DFT results

At the DFT-HSE06 level, double perovskite LiLa2SbO6 shows a computed electronic band gap of 6.00 eV. According to DFT-r2SCAN, Nb6HgPb (Pm-3) has a computed electronic band gap of 0.00 eV. At the DFT-r2SCAN level, ZnGa2TiN4 (Pc) shows a computed electronic band gap of 3.36 eV. At the DFT-HSE06 level, magnesium orthotitanate (R3m) shows a computed electronic band gap of 4.54 eV. At the r2SCAN+D4 level, Ge2SeSF4 (Imm2) shows a computed electronic band gap of 0.00 eV. According to r2SCAN+rVV10, K2Au (I4/mmm) has a computed electronic band gap of 0.00 eV. At the DFT-r2SCAN level, TmTl7 (Fm-3m) (remark: 4f levels left out) shows a computed electronic band gap of 0.00 eV. At the DFT-HSE06 level, KLiSiAs2 (I-4m2) shows a computed electronic band gap of 0.95 eV. According to r2SCAN+rVV10, K3Na2ThP3 (C2/m) has a computed electronic band gap of 1.56 eV. According to DFT-HSE06, BiInSe2S (R3m) has a computed electronic band gap of 1.28 eV. According to DFT-HSE06, cinnabar-type mercury selenide has a computed electronic band gap of 1.56 eV. In the lab, HgSe (F-43m) shows a band gap of 0.0 eV (zero-gap material). According to DFT-HSE06, Li2Zn4O5 (I-4) has a computed electronic band gap of 3.24 eV. At the DFT-r2SCAN level, La3Sb5O12 (I-43m) shows a computed electronic band gap of 3.66 eV. At the r2SCAN+rVV10 level, K2S2O3 (Pnma) shows a computed electronic band gap of 4.52 eV. At the DFT-HSE06 level, rubidium hypophosphite (Imm2) shows a computed electronic band gap of 6.22 eV. According to DFT-HSE06, Cs4TeS5 (Cm) has a computed electronic band gap of 2.27 eV.